Computed values

crystal & functional & remark & result \\
\hline
Al3Sc(111) on Nb-ended Nb2AlC(0001) (211 MAX structure) & r2SCAN+rVV10 & - & work of separation 3.91 J/m²; work of adhesion (at most twice the metal's surface energy) 3.00 J/m²; contact angle 0 degrees; spacing 2.41 Å \\
fcc Al(111)/monoclinic Y2Si2O7(010), fit 3 & r2SCAN+rVV10 & this method failed a lab check: work of separation & work of separation 1.03 J/m² \\
fcc Au(111)/rhombohedral Sb2Te3(0001) & r2SCAN+rVV10 & this method failed a lab check: work of separation & work of separation 0.768 J/m² \\
cubic KBr(100)/anti-Ruddlesden–Popper Ca4Bi2O(001) & r2SCAN+rVV10 & - & work of separation 0.609 J/m²; shortest distance across 3.04 Å; interface dipole -1.45 eV \\
bcc Mo(110)/double perovskite Ca3WO6(001), fit 3 & r2SCAN+rVV10 & this method failed a lab check: work of separation & work of separation 1.75 J/m² \\
Fm-3m Rh(100) on P63/mmc CuS(0001) & r2SCAN+rVV10 & - & work of separation 2.97 J/m²; shortest distance across 2.25 Å; contact potential 1.39 eV \\
P-4m2 AlInAs2(001) [zincblende (100)] on F-43m GaAs(100), fit 2 & r2SCAN+rVV10 & - & work of separation 2.15 J/m²; shortest distance across 2.44 Å; interface dipole -0.388 eV \\
cubic TiN(100)/monoclinic Y2Si2O7(010) & r2SCAN+rVV10 & this method failed a lab check: work of separation & work of separation 0.994 J/m² \\
fcc Ag(110)/tetragonal Bi2O2Te(103) & r2SCAN+rVV10 & this method failed a lab check: work of separation & work of separation 1.08 J/m² \\
orthorhombic Tl2BeF4(100)/hexagonal MoSe2(0001) & r2SCAN+rVV10 & - & work of separation 0.197 J/m²; shortest distance across 3.39 Å; interface dipole 0.0138 eV \\
hexagonal La(0001)/monoclinic Nb2Se3(10-1) & r2SCAN+rVV10 & - & work of separation 2.03 J/m²; shortest distance across 2.84 Å; contact potential -1.44 eV \\
Fm-3m TaC(100) on Fm-3m KH(100) & r2SCAN+rVV10 & this method failed a lab check: work of separation & work of separation 0.622 J/m² \\
tetragonal CuGaS2(101)/palmierite-type Ba3V2O8(01-12) & r2SCAN+rVV10 & - & work of separation 0.824 J/m²; shortest distance across 1.86 Å; interface dipole 1.88 eV \\
I4/mmm BaO2(001) on I4/mmm Ba4As2O(001) & r2SCAN+rVV10 & - & work of separation 0.482 J/m²; shortest distance across 2.94 Å; interface dipole -0.136 eV \\
monoclinic CuAl(11-2)/B2 TiTc(110) & r2SCAN+rVV10 & - & work of separation 3.97 J/m²; shortest distance across 2.42 Å; contact potential -0.245 eV \\
rutile IrO2(100)/rhombohedral LaAlO3(10-14) & r2SCAN+rVV10 & this method failed a lab check: work of separation & work of separation 3.08 J/m² \\
I-42d AgAlTe2(110) on P63/mmc MoSe2(0001) & r2SCAN+rVV10 & - & work of separation 0.209 J/m²; shortest distance across 3.48 Å; interface dipole -0.0854 eV \\
cubic LuPd(111)/fcc Pd(111) & r2SCAN+rVV10 & - & work of separation 3.79 J/m²; shortest distance across 2.42 Å; contact potential -2.56 eV \\
Fm-3m NiSi2(110) on P4/mmm FeNi(001) & r2SCAN+rVV10 & - & work of separation 3.96 J/m²; shortest distance across 2.15 Å; contact potential 0.207 eV \\
Fd-3m Si(111) on C2/m Sc2Si2O7(110) & r2SCAN+rVV10 & - & work of separation 1.25 J/m²; shortest distance across 1.77 Å; interface dipole 1.28 eV \\
cubic CoGa(111)/cubic PtSn2(111) & r2SCAN+rVV10 & - & work of separation 2.50 J/m²; shortest distance across 2.49 Å; contact potential 0.192 eV \\
bilayer AcTe3 & r2SCAN+rVV10 & this method failed a lab check: work of separation & work of separation 0.339 J/m² \\
Pnnm FeAs2(010) on I-42m Zr3GeO8(101) & r2SCAN+rVV10 & - & work of separation 0.887 J/m²; shortest distance across 1.83 Å; interface dipole 0.876 eV \\
cubic BaSe(100)/rhombohedral AgScO2(01-12) & r2SCAN+rVV10 & - & work of separation 0.643 J/m²; shortest distance across 2.92 Å; interface dipole -0.427 eV \\